According to ωB97M-V//ωB97X-D3(BJ), the gas-phase ion-pair formation e⁻ + Hf(NEtMe) → Hf⁺ + NEtMe⁻ + e⁻ (remark: not checked against measurements; spin-contaminated; an atom's spin-orbit lowering may be too small) has a thermochemical threshold energy at 0 K of 9.72 eV.
At the PW6B95-D3(BJ)//ωB97X-D3(BJ) level, the gas-phase silylation reaction WCl$_{5}$ + Si$_{2}$H$_{6}$ → W(SiH$_{3}$)Cl$_{4}$ + SiH$_{3}$Cl (remark: not checked against measurements; strong spin-orbit coupling is left out) shows an activation enthalpy at 298 K (from separated reactants, doublet path) of 92.2 kJ/mol.
At the ωB97X-D3(BJ) level, gaseous In(OMe)⁺ (doublet, cation of: methoxoindium) shows a zero-point energy of 0.996 eV, a lowest harmonic wavenumber of 43 cm-1 and a highest harmonic wavenumber of 3140 cm-1.
At the ωB97M-V//ωB97X-D3(BJ) level, the association complex formed by AlH(CH$_{3}$)$_{2}$ and AlI$_{3}$ in the gas phase before they exchange ligands to yield AlH(CH$_{3}$)I and Al(CH$_{3}$)I$_{2}$ (singlet) (remark: not checked against measurements) shows an enthalpy at 298 K relative to the separated reactants of -134.7 kJ/mol.
According to RPBE + harmonic transition-state theory on rescaled rev-vdW-DF2 geometries and vibrations, inward diffusion of O at the Al-terminated θ-CuAl2(001) surface (the most weakly bound atom of an adsorbed layer of 5.5 O atoms/nm² (4 per cell), with the others left on the surface, from its most stable site on the surface to that up to 2.15 Å deep) (remark: not checked against measurements) has a log10 of the rate constant in s⁻¹ (200 °C) of -6.9, a log10 of the rate constant in s⁻¹ (300 °C) of -3.5 and a log10 of the rate constant in s⁻¹ (400 °C) of -1.0.
According to B2GP-PLYP-D3(BJ)//ωB97X-D3(BJ), the gas-phase dissociative electron attachment e⁻ + nPrSH → CH2CH2SH⁻ (as loosely held pieces) + CH3 (parent molecule: 1-propanethiol) (remark: not checked against measurements) has a thermochemical threshold energy at 0 K of 1.65 eV.
At the r²SCAN+rVV10 level, a shorted capacitor of wurtzite Al0.75Y0.25N (0001) between Si-ended CoSi2(111) electrodes (8 cation planes thick, ordered alloy with zigzag chains of the rarer cation, fluorite-type CoSi2 strained to fit the film, abrupt single-domain model, planes counted from the interface that the polarization points away from) (remark: not checked against measurements; an electrode reconstructed) shows a mean cation Bader charge in cation plane 1 of 2.28 e, a mean cation Bader charge in cation plane 2 of 2.28 e, a mean cation Bader charge in cation plane 3 of 2.28 e, a mean cation Bader charge in cation plane 4 of 2.28 e, a mean cation Bader charge in cation plane 5 of 2.28 e and a mean cation Bader charge in cation plane 6 of 2.28 e.
At the r²SCAN+rVV10//rev-vdW-DF2 level, the reaction Ru(cyclo[C(CHCH3)CHCHCHCH])(dmpd)* → Ru(dmpd)* + cyclo[C(CHCH3)CHCHCHCH]* on Ru(10-11) (dmpd: 2,4-dimethylpentadienyl) (remark: the same calculation in rev-vdW-DF2 missed its lab check; close to its periodic image, so may depend on the cell's size; the barrier may be too low, as DFT didn't follow the whole path; the saddle is mainly another motion than the bond's breaking) shows an activation barrier from the adsorbed reactant of 0.41 eV.
At the HSE06 on r²SCAN geometries level, an O atom (bonded to 2 Ga and 1 Zn; 3.17 Å from the defect) at an O vacancy holding one H (charge +1; as H on metal; the missing O was bonded to 2 Ga and 1 Zn; nearest metals Ga at 1.9 Å, Zn at 1.9 Å, Ga at 2.4 Å, Ga at 3.7 Å and Zn at 3.9 Å) in amorphous InGaZnO_x (In/Ga/Zn molar ratio 1/3/2) (remark: such values missed their lab check; a learned potential made the glass) shows a quadrupole coupling C_Q of ¹⁷O of 4.97 MHz.
At the PBEsol on r²SCAN geometries level, the coherent twin interface on the (111) plane in cubic ZnTe (F$\bar{4}$3m) (a rotation twin, with 2×10²⁰ free holes per cm³) (remark: not checked against measurements) shows a fault energy of 10.4 mJ/m².
At the PBEsol on HSE06 geometries level, an O vacancy (charge 0; 1.4 Å into the amorphous SiO2 from the interface; nearest its centre are Si at 1.1 Å, Si at 1.4 Å and O at 2.2 Å) in a stack of model 2 of the SiO$_{2}$/Si(001) interface (remark: atoms' shifts narrowly missed their lab check; one small model of the interface) shows an initial-state Si 2p binding-energy shift caused by the defect (one atom 3.9 Å from the defect's centre) of 0.10 eV, an initial-state O 1s binding-energy shift caused by the defect (one atom 4.0 Å from the defect's centre) of -0.10 eV and an initial-state Si 2p binding-energy shift caused by the defect (one atom 4.1 Å from the defect's centre) of 0.00 eV.
At the transition-state theory on r²SCAN+rVV10 level, the reaction O-H* + SiMe3(NMe2) → O-SiMe3* + HNMe2 (SiMe3(NMe2) = (dimethylamino)trimethylsilane) on model Ru native oxide: disordered RuO$_{2}$ overlayer on Ru(0001), 3.8 OH per nm² (1.57 nm² cell, gas at 10 Pa) (remark: this method missed its lab check on sticking probabilities; a structure isn't fully relaxed; includes a change of the surface's moments; includes a rearrangement of the surface; its electronic state is in doubt; one patch of a glass that a learned potential made; other bonds change too; with estimated vibrations) shows a Arrhenius activation energy of the reaction from the adsorbed state (250 °C) of 0.99 eV, a log10 of the prefactor of the reaction from the adsorbed state in s⁻¹ (250 °C) of 14.9 and a log10 of the rate constant of the reaction from the adsorbed state in s⁻¹ (250 °C) of 5.4.
According to rev-vdW-DF2, Mo(CH$_{3}$C(CH$_{2}$)(CH$_{3}$)N)* on Mo(111) has a net Bader charge on the adsorbate of -0.90 e, a work function change on adsorption (one adsorbate per 1.2 nm²) of -0.40 eV and a highest harmonic wavenumber of the adsorbate of 3011 cm-1.
At the ωB97X-D3(BJ) level, gaseous TeBr⁻ (singlet, anion of: tellurium monobromide) shows a Te-Br distance of 2.559 Å.
At the DD-r²SCAN level, Au on Ga's site in wurtzite GaN (P63mc) (in its lowest form at each charge) (remark: not checked against measurements) shows a lowest principal value of the elastic dipole (positive if it expands the crystal) (charge +1, Fermi level at the valence band top) of 9.1 eV, a middle principal value of the elastic dipole (positive if it expands the crystal) (charge +1, Fermi level at the valence band top) of 11.0 eV and a highest principal value of the elastic dipole (positive if it expands the crystal) (charge +1, Fermi level at the valence band top) of 11.0 eV.
According to r²SCAN on rescaled PBEsol geometries, a freestanding 0.96-nm-diameter nanowire oriented along the [100] direction of cubic CoAl (Pm$\bar{3}$m) (18 atoms per repeat, as Al9Co9) has a largest atomic magnetic moment of 1.65 μB, a lowest atomic magnetic moment (negative if opposed to the largest) of -1.20 μB and a net sum of the atomic magnetic moments (per 18-atom cell) of 2.24 μB.
According to PBE0-D3(BJ)//ωB97X-D3(BJ), the gas-phase dissociative ionization e⁻ + Mo(NtBu)2 → Mo(NtBu) + NtBu⁺ (rearranged) + 2 e⁻ (remark: not checked against measurements; a ground state's spin is unsure) has a thermochemical threshold energy at 0 K of 10.72 eV.
At the rev-vdW-DF2 level, Ir(cyclo[CCHCHCHCH]) adsorbed on Ir(111) shows a shortest bond from adsorbate Ir to surface Ir of 2.43 Å, a shortest bond from adsorbate C to surface Ir of 2.15 Å, a Ir-C bond length within the adsorbate of 1.96 Å and a longest C-C bond length within the adsorbate of 1.51 Å.
At the ωB97X-D3(BJ) level, gaseous Zn(NMe2)2 (name: bis(dimethylamido)zinc) shows a Zn-N distance (center to ligand) of 1.804 Å and a N-Zn-N angle of 180 degrees.
According to r²SCAN+rVV10, H-terminated Si(110) (one H per top Si atom) with 7.2 H per nm² replaced by Br (1.25 nm² cell) (remark: a rebuilt layer, which a real surface needn't reach) has a mean Bader charge (added Br bonded to 1 Si) of -0.67 e and a mean Br-Si bond length (added Br bonded to 1 Si) of 2.227 Å.
According to a collision-limit estimate on ωB97M-V//PBE0-D3(BJ), the gas-phase reaction Zr(OMe)4(thf) → Zr(OMe)4 + THF (thf: tetrahydrofuran) (remark: not checked against measurements) has a log10 of an upper bound on the high-pressure rate constant in s⁻¹ (200 °C) of 12.4.
At the HSE06 on r²SCAN geometries level, an O atom (bonded to 2 In and 1 Ga; 2.86 Å from the defect) at an O vacancy holding one H (charge -1; as H on metal; the missing O was bonded to 2 In and 1 Ga; nearest metals Ga at 1.9 Å, In at 2.0 Å, In at 3.1 Å, Zn at 3.1 Å and In at 3.8 Å) in amorphous InGaZnO4 of low density (4.75 g/cm³) (remark: such values missed their lab check; a learned potential made the glass; it may ionize in a larger cell; metals trap two of the electrons, and in HSE06 such forms are almost never as stable as charge +1) shows a quadrupole coupling C_Q of ¹⁷O of 5.56 MHz.
At the ωB97M-V/SMD//B3LYP-D4 level, the aqueous cleavage of the Si-O bond of Si(CH=CH2)(OH)2-OSiH3 (a cluster model of a low-k film or a silane's monolayer) by HF (3 further explicit waters, etchant at 1 mol/L, associative path) (remark: this method missed its lab check) shows a Gibbs energy of the reactant complex relative to the separated reactants (25 °C) of 19.8 kJ/mol, a Gibbs energy of the first transition state relative to the separated reactants (Si-F forms and 2 H transfers, 25 °C) of 53.4 kJ/mol, a Gibbs energy of the first intermediate relative to the separated reactants (adduct, 25 °C) of 47.5 kJ/mol, a Gibbs energy of the second intermediate relative to the separated reactants (adduct, 25 °C) of 42.3 kJ/mol and a Gibbs energy of the product complex relative to the separated reactants (25 °C) of 10.5 kJ/mol.
At the HSE06 on r²SCAN geometries level, an O atom (bonded to 3 Zn; 3.64 Å from the defect) at an O vacancy (charge 0; the missing O was bonded to 2 In and 2 Zn; nearest metals In at 1.5 Å, Zn at 1.9 Å, In at 2.6 Å, Zn at 3.0 Å and Zn at 3.0 Å) in amorphous In-Zn mixed oxide with a molar In-to-Zn ratio of 1:2 (remark: such values missed their lab check; a learned potential made the glass) shows a quadrupole coupling C_Q of ¹⁷O of 4.78 MHz.